Calculated properties

PBEsol on HSE06 geometries predicts that Ge at the Al position (Ge_{Al}) in alpha-alumina (-2 charge state, S = 1/2, symmetry close to C3) (remark: this charge is never the stable one) has a sum of Al atomic spin populations of 0.09 electrons, a sum of Ge atomic spin populations of 0.52 electrons and a sum of O atomic spin populations of 0.39 electrons.